First-principles data

[OFR2] Tl2BaPtO4 in I-4m2: V/N = 17 Å³/atom
[HSE06] GdIr2Ga2 in I4/mmm, +1% [001] uniaxial strain: V/N = 18 Å³/atom
[r²SCAN] Cu10InSn in C2/m, -1.6% biaxial strain in the (010) plane: V/N = 13 Å³/atom
[r²SCAN] GdPt5Al2 in I4/mmm: V/N = 16 Å³/atom